DFT results

We ran PBEsol on GeSi$_6$Sn (P$\bar{4}$2m) (-2.4% (001) biaxial strain) and found that its energy relative to the unstrained structure is 11.70 meV atom⁻¹ and its direction-averaged in-plane stress σ$_{ip}$ (positive for tension) is -3.704 GPa.

We ran GFN1-xTB (tight binding) on ramsdellite TiO2 (Pnma) (+2.4% biaxial strain in the (100) plane) and found that its energy relative to the unstrained structure is 7.700 meV atom⁻¹ and its direction-averaged in-plane stress σ$_{ip}$ (positive for tension) is 5.047 GPa.

When stannite CdCu$_2$GeSe$_4$ (I$\bar{4}$2m) (-1.2% (001) biaxial strain) is calculated with LDA, the energy relative to the unstrained structure is 1.526 meV atom⁻¹ and the direction-averaged in-plane stress σ$_{ip}$ (positive for tension) is -0.912 GPa.

We ran PET-OMat-S+D3(BJ) (machine-learned potential) on InS$_3$Sb (Cmc2$_1$) (uniaxial [010] strain of -1.2%) and found that its energy relative to the unstrained structure is 0.461 meV atom⁻¹ and its applied uniaxial stress (σ > 0 for tension) is -0.539 GPa.

When F$_8$InPt$_2$ (C2/m) (+3% (010) biaxial strain, out-of-plane dimension fixed) is calculated with PET-OMat-S (machine-learned potential), the energy relative to the unstrained structure is 7.869 meV atom⁻¹ and the direction-averaged in-plane stress σ$_{ip}$ (positive for tension) is 2.314 GPa.

We ran AM05 on K$_2$Li$_2$Se$_4$Ti (C222) (+2.25% shear deformation between [100] and [001]) and found that its energy relative to the unstrained structure is 0.497 meV atom⁻¹ and its stress in shear is 0.257 GPa.

When hexagonal diamond Si (+1% (11$\bar{2}$0) biaxial strain) is calculated with r²SCAN, the energy relative to the unstrained structure is 2.832 meV atom⁻¹ and the direction-averaged in-plane stress σ$_{ip}$ (positive for tension) is 2.222 GPa.

We ran r²SCAN on Cd$_2$OTe (I$\bar{4}$2d) (+1.5% (001) biaxial strain) and found that its energy relative to the unstrained structure is 1.180 meV atom⁻¹ and its direction-averaged in-plane stress σ$_{ip}$ (positive for tension) is 0.514 GPa.

We ran rev-vdW-DF2 on PbTe (P63/mmc) (+2.4% biaxial strain in the (11-20) plane) and found that its energy relative to the unstrained structure is 8.208 meV atom⁻¹ and its direction-averaged in-plane stress σ$_{ip}$ (positive for tension) is 1.500 GPa.

When Mo (Im-3m) (+1.6% biaxial strain in the (111) plane) is calculated with PBEsol (remark: doubtful), the energy relative to the unstrained structure is 11.09 meV atom⁻¹.

We ran Stillinger-Weber (force field) on Zn3S2Te (I-4m2) (+1.2% biaxial strain in the (001) plane) and found that its energy relative to the unstrained structure is 2.750 meV atom⁻¹ and its direction-averaged in-plane stress σ$_{ip}$ (positive for tension) is 1.579 GPa.

When NiPd$_2$ (I4/mmm) (uniaxial [001] strain of +3%) is calculated with SevenNet-l3i5 (machine-learned potential) (remark: doubtful: it relaxed to a cell whose proportions differ from the given one's by over 8%), the energy relative to the unstrained structure is 2.748 meV atom⁻¹ and the applied uniaxial stress (σ > 0 for tension) is 2.087 GPa.